First-principles data

[HSE06 on r2SCAN geometries] amorphous In-Zn oxide (In:Zn = 2:1), In atom (bonded to 6 O at 2.08 to 2.32 Å), defect-free, quenched sample 8 (remark: such values missed their lab check, which had only other elements; a learned potential made the glass): quadrupole coupling C_Q of ¹¹⁵In = -90 MHz
[DD-PBE0 on HSE06 geometries] zinc-blende gallium monophosphide [F-43m, #216], Tc dopant on a Ga site, charge -1, spin 1/2, about C3v symmetry, nucleus: P with 4 Ga at 2.35 to 2.37 Å, 6.02 Å from the atom with the most spin, mean of 3 alike (remark: the isotropic part lacks core polarization): isotropic ³¹P hyperfine coupling a = 85.7 MHz, axial ³¹P hyperfine coupling b (A∥ = a + 2b) = 5.41 MHz
[r2SCAN on HSE06 geometries] monoclinic hafnium dioxide [P21/c], Al_{Hf}-W_{Hf} associate, charge -2, spin 3/2, about C1 symmetry, nucleus: W with 6 O at 2.02 to 2.23 Å, part of the defect and with the most spin (remark: transition-metal guests' couplings missed their lab check; the orbital term is left out, and may be large; the isotropic part lacks core polarization; in a test radical the isotropic part was over 25% off the all-electron value): axial ¹⁸³W hyperfine coupling b (A∥ = a + 2b) = 1.49 MHz
[rev-vdW-DF2] reaction of adsorbed Co(acac)3 with adsorbed O to Co(acac)2* + CH3C(O)2CHC(CH3)O* on Co(0001), acac: acetylacetonate (remark: the barrier may be far too high, as the path may not begin at the reactant's lowest pose; DFT didn't follow the whole path): Co-O distance in the transition state (breaking bond) = 2.14 Å, C-O distance in the transition state (forming bond) = 2.73 Å, magnitude of the transition state's imaginary frequency (rigid slab) = 35 cm-1, net Bader charge on the adsorbate in the transition state = -2.37 e, zero-point correction to the forward barrier = 0.01 eV
[rev-vdW-DF2] the reaction MoOCl3* → MoOCl2* + Cl* on Mo(110) precovered with 10.7 CO per nm², 1.12 nm² cell (remark: the saddle has no imaginary mode on a rigid slab): Mo-Cl distance in the transition state (breaking bond) = 3.21 Å, net Bader charge on the adsorbate in the transition state = -0.81 e, zero-point correction to the forward barrier = 0.00 eV
[r2SCAN on HSE06 geometries] hafnon (hafnium orthosilicate), vanadium substitutional on hafnium, charge -1, spin 1, about Cs symmetry, nucleus: O with 1 Si at 1.59 Å and 1 Hf at 2.00 Å, 2.7 Å from the atom with the most spin: quadrupole coupling eQVzz/h of ¹⁷O = -3.33 MHz, net spin on the atom (in its Voronoi cell) = 0.023 electrons
[DFT-r2SCAN] iridium dioxide [P42/mnm], La in solid solution, chemical potentials bounded by the elemental phases or spontaneous vacancy formation, competing compounds not considered (remark: this method missed its lab check; this route is in doubt): equilibrium activation energy of diffusion by Ir vacancies, from its most stable site (Ir-rich) = 7.39 eV, equilibrium activation energy of diffusion by Ir vacancies, from its most stable site (O-rich) = 4.53 eV
[DFT-r2SCAN] amorphous indium-zinc oxide (1:3 In:Zn), Zn atom (neighbours O at 1.88, 1.89 and 1.90 Å; nearest metal Zn at 2.74 Å; 2.22 Å from the defect) at an O vacancy (charge +2; the missing O was bonded to 1 In and 3 Zn; nearest metals Zn at 2.2 Å, Zn at 2.2 Å, In at 2.6 Å, Zn at 2.6 Å and Zn at 3.5 Å) (remark: not checked against measurements; a learned potential made the glass; without the cell's charged background, about 0.2 eV higher per unit of positive charge; with the core hole its sign may differ): initial-state Zn 1s binding-energy shift (relative to its element's mean in the defect-free film) = 0.96 eV, initial-state Zn 1s binding-energy shift (relative to the same atom without the defect) = 1.02 eV
[r2SCAN+rVV10] lone Cr adatom on a suspended 1H-MoS2 sheet, one layer thick, strained 2% in biaxial tension, with two nearest S vacancies on opposite surfaces (remark: not checked against measurements; the top is a crossing of two electronic states; assumes that the spin changes freely): barrier to pass through the sheet from where it lands = 2.30 eV
[RPBE//rev-vdW-DF2] reaction Cu(hfac)(cod)(g) + Al(CH3CH(CH2)CH3)3(g) → CuAl(s) + cod(g) + 1/3 CH3C(CH2)CH3(g) + 14/3 CH2CCH2(g) + 5/3 CO(g) + 1/3 H2O(g) + 6 HF(g), cod: 1,5-cyclooctadiene, hfac: hexafluoroacetylacetonate (remark: this method missed its lab check, putting depositions too far uphill): electronic reaction energy = 6.69 eV, reaction free energy with each gas at 1 bar (200 °C) = -3.37 eV, reaction free energy with each gas at 1 bar (300 °C) = -5.26 eV, reaction free energy with each gas at 1 bar (400 °C) = -7.14 eV
[r2SCAN+rVV10] clean GaN(11-20), reaction Si2H6(g) → SiH3* + SiH3* (dissociative adsorption; SiH3 goes to the N atom and SiH3 to the Ga atom) at two bonded surface atoms (bare Ga and bare N), 1.14 nm² cell (remark: not checked against measurements): reaction energy (from the separated reactants to the product) = -2.35 eV
[PBEsol on rescaled r2SCAN geometries] TaN [P-6m2], cleavage through a sheet of Cu on Ta sites in the (10-10) plane, WC-type structure, 2.95 Cu per nm² or 1 per 4 primitive cells of the plane, neutral cell, cut between atomic planes 1.70 Å apart, with N outermost on one side and Ta on the other (remark: not checked against measurements; may be of another magnetic state): change in the rigid work of separation per Cu atom (from the pure crystal's) = -3.57 eV, peak traction (in rigid separation, estimated at r2SCAN's peak opening) = 44.4 GPa, relative change in the peak traction (from the pure crystal's, estimated at r2SCAN's peak opening) = -29.5 %
[r2SCAN ΔSCF on r2SCAN+rVV10 geometries] α-SiO2(0001) (quartz) with 9.7 geminal Si–OH groups per nm², F atom (bonded to Si; one of 2 alike) of intact adsorbed SiF2, at a coverage of 0.70/nm² (remark: its lab check passed, but had no case like this): core-level F 1s binding energy (from the vacuum level of the adsorbate-free surface, calibrated to one measured line) = 691.29 eV
[DFT-HSE06] hafnium zirconate [Pc], Y_{Zr}-H_{i} associate, polar orthorhombic phase, Hf and Zr in alternate (001) planes, charge +1, spin 1/2, about C1 symmetry, nucleus: Y with 8 O at 2.14 to 3.02 Å and 1 H at 2.74 Å, part of the defect, 2.4 Å from the atom with the most spin (remark: a lower, rearranged state exists; the isotropic part lacks core polarization): principal ⁸⁹Y hyperfine value (smallest in size) = -0.06 MHz, principal ⁸⁹Y hyperfine value (middle in size) = 1.59 MHz, principal ⁸⁹Y hyperfine value (largest in size) = 1.65 MHz
[DFT-PBEsol] Si(001)-(2×1) surface terminated with hydrogen except at the reaction site, band of the rock of GeH3 bonded to Ge (2 modes per cell) at the reacting site after the step Ge2H6(g) → Ge2H5* + H* (at the two atoms of one dimer (bare Ge and bare Ge)), cell covering 2.4 square nanometres (remark: not checked against measurements; the product may have lower forms; rough, from few k-points): infrared intensity (per cell, summed over both in-plane directions) = 33 km/mol
[DFT-HSE06] an O vacancy with added 2 H near the interface of HfO2/SiO2 on Si0.75Ge0.25(001) strained to Si, 1.3 Å into the amorphous SiO2 from interface 1, the upper (001) face of Si0.75Ge0.25 against SiO2 (remark: one site in one model; the passivant doesn't stay bonded at the defect; its depth differs with its charge; not checked against measurements): binding energy (positive if bound) relative to 2 free H atoms (charge +1 before and after) = 3.93 eV
[r2SCAN+rVV10//rev-vdW-DF2] the reaction Al(Me-amd)(CH3)* → Al(CH3)* + Me-amd* on Al-terminated Ni2Al3(10-11), Me-amd: N,N'-dimethylacetamidinate (remark: the same calculation in rev-vdW-DF2 missed its lab check): activation barrier from the adsorbed reactant = 0.88 eV
[r2SCAN+rVV10] 4H-SiC(0001) passivated by one H per top Si atom, reaction Si-H* + InMe3 → Si-InMe2* + CH4 (ligand exchange on a hydrogen-ended surface), calculated in a cell of 0.98 square nanometers (remark: not checked against measurements; on the hexagonally stacked one of this polytype's two terraces): activation barrier (from the adsorbed state) = 1.69 eV, transition-state energy (relative to the separated reactants) = 1.27 eV, reverse barrier (from the adsorbed products) = 2.35 eV, overall barrier (largest rise from any state to a later one, desorption included) = 1.69 eV
[LAK ΔSCF on r2SCAN geometries] amorphous Ga-Zn oxide (Ga:Zn = 1:1), Ga atom (neighbours O at 1.82, 1.84, 1.85 and 1.85 Å; nearest metal Ga at 2.94 Å; 2.8 Å from the defect) at interstitial H (charge +1; as a hydroxyl; nearest metals Ga at 2.4 Å, Zn at 2.7 Å, Ga at 2.8 Å, Zn at 2.8 Å and Ga at 3.4 Å) (remark: not checked against measurements; a learned potential made the glass; without the cell's charged background, about 0.2 eV higher per unit of positive charge): core-level Ga 2p binding-energy shift (relative to its element's mean in the defect-free film) = 0.29 eV
[PBEsol on r2SCAN geometries] molybdenum monocarbide [P-6m2], Zn in solid solution, chemical potentials bounded by the elemental phases or spontaneous vacancy formation, competing compounds not considered (remark: the same calculation in r2SCAN missed its lab check): equilibrium activation energy of diffusion by C vacancies, from its most stable site (Mo-rich) = 4.29 eV, equilibrium activation energy of diffusion by C vacancies, from its most stable site (C-rich) = 5.64 eV
[DFT-HSE06] zincblende zinc(II) selenide, V_{Se}-V_{Zn} associate, lowest formation energy configuration for each q (remark: not checked against measurements): relaxation volume (charge 0) = 3.1 Å³, slope of the formation energy with tensile biaxial strain in the (001) plane (charge 0) = -10 meV/%, slope of the formation energy with tensile strain under uniaxial stress along [110] (charge 0, minimum over orientations) = -13 meV/%, slope of the formation energy with tensile strain under uniaxial stress along [110] (charge 0, maximum over orientations) = 3 meV/%
[r2SCAN molecular dynamics] H-passivated Si0.5Ge0.5(100)-2×1 (one H on every dimer atom) after an uptake of 1.6 HCl/nm², recoil ejection of H from the surface, single trajectory, H bonded to 1 surface Ge atom and 0.49 Å lower than the highest atom, given 3.315 eV of kinetic energy along the outward normal, 1.22 nm² supercell, T = 0 K: greatest force pulling the H back = 2.70 eV/Å, rise of the H at the greatest force = 0.53 Å, angle of its flight from the normal (as the H comes clear) = 24 degrees, kinetic energy of its lateral motion (as the H comes clear) = 0.04 eV, kinetic energy of the slab (as the H comes clear) = 0.02 eV, largest displacement in the slab (as the H comes clear) = 0.03 Å
[DFT-HSE06] N vacancy with 2 H atoms added near the interface between Si3N4 and the polar faces of GaN, N-face GaN(000-1)/Si3N4, interface no. 2, 6.0 Å on the GaN side (remark: one site in one model; its depth differs with its charge): net spin moment (charge state +3) = 0.00 μB
[transition-state theory on r2SCAN+rVV10] H-containing amorphous SiOCN (11 at.% H, simulated as Si40O40N18C10H14), reaction Si-N + H2S → Si-SH + H-N of one molecule with one Si-N bond, attack on Si bonded to 1 O and 3 N, at one 1.72 Å bond chosen for a low-energy TS, the leaving N linked to 1 H and 2 Si with angles of 116° and 116° to that bond (remark: not checked against measurements; the glass is a bond-switching model; the attacked bond doesn't fully break; no tunnelling or back reaction): log10 of the prefactor in s⁻¹ (including the zero-point term, 25 °C) = 10.4, log10 of the rate constant in s⁻¹ (once the molecule is beside the bond, 400 °C) = 5.7, log10 of the rate per bond in s⁻¹ (in equilibrium with the gas at 1 bar, 400 °C) = 2.7, log10 of the prefactor in s⁻¹ (including the zero-point term, 400 °C) = 10.8, log10 of the rate constant in s⁻¹ (once the molecule is beside the bond, 900 °C) = 8.0, log10 of the rate per bond in s⁻¹ (in equilibrium with the gas at 1 bar, 900 °C) = 3.7